Computed values

hybrid DFT (HSE06) predicts that oxygen vacancy (V_O) close to the interface between amorphous La₂O₃ and amorphous HfO₂ (5.4 Å into the amorphous HfO2 from interface 1, at a site bonded to 3 Hf) (remark: one site in one model; a metastable level; the glass itself may hold the carrier; the carrier is trapped on other atoms nearby; this method missed its lab check; includes rebonding) has an optical (vertical) transition level ε_opt(-1→0) with respect to the valence band maximum of amorphous La₂O₃ of 3.39 eV, an E_relax after vertical transition (-1 → 0) of 1.08 eV and a ΔQ (0/-1) of 4.7 amu^½ Å.
hybrid DFT (HSE06) predicts that an O vacancy near the interface of amorphous La2O3 on amorphous SiO2 (0.8 Å into the amorphous La2O3 from interface 2, at a site bonded to 3 La + 1 Si) (remark: one site in one model; the defect moves or rebonds away from this site; a nearby site is lower; a lower state of another sort isn't counted; not converged with the cell's size; a lower structure may be missing; this method missed its lab check; includes rebonding) has an optical (vertical) transition level ε_opt(+2→+1) with respect to the valence band maximum of amorphous La₂O₃ of 4.73 eV, an optical (vertical) transition level ε_opt(+1→+2) with respect to the valence band maximum of amorphous La₂O₃ of 2.37 eV and a ΔQ (+2/+1) of 22.8 amu^½ Å.